r²SCAN predicts that monoclinic titanium(IV) carbonate (Ti(CO3)2) (P21/c) has a self-trapping energy EST for electrons of 0.20 eV and a self-trapped electron level depth of 0.84 eV.